Calculated properties

r²SCAN run on orthorhombic K2Ag2GeS4 [Fddd, no. 70] finished: m_h* (∥ c) = 0.52 mₑ, hole effective mass along the b axis = 1.8 mₑ, effective mass of holes in the a direction = 4.6 mₑ
r²SCAN run on YBi2O4At [P4/mmm] finished: effective mass of holes in the a–b plane = 0.34 mₑ
r2SCAN+rVV10 run on orthorhombic Rb3Cd2Br3Cl4 [Immm, no. 71] finished: hole effective mass along the b axis = 0.68 mₑ, effective mass of holes in the a direction = 22 mₑ
r²SCAN run on tetragonal AgBO2 [I-42d, no. 122] finished: effective mass of holes in the a–b plane = 3.4 mₑ, m_h* (∥ c) = 3.0 mₑ
r2SCAN+rVV10 run on TlHCl4 [C2/c] finished: hole effective mass at 14° from [101] = 1.1 mₑ, hole effective mass at 6° from [10−1] = 12 mₑ, hole effective mass along the b axis = 15 mₑ
r2SCAN+U run on monoclinic Na2TlMoF6 [P21/c, no. 14] finished: effective mass of holes in the a direction = 2.9 mₑ, hole effective mass along the b axis = 3.5 mₑ, m_h* (⊥ ab plane) = 44 mₑ
r2SCAN+rVV10 run on orthorhombic Cs2Pt3S4 [Fmmm, no. 69] finished: hole effective mass along the b axis = 1.3 mₑ, m_h* (∥ c) = 1.4 mₑ, effective mass of holes in the a direction = 2.3 mₑ
r2SCAN+rVV10 run on orthorhombic ordered Cs0.6Li0.4Br [Imm2, no. 44] finished: m_h* (∥ c) = 0.81 mₑ, effective mass of holes in the a direction = 1.7 mₑ, hole effective mass along the b axis = 21 mₑ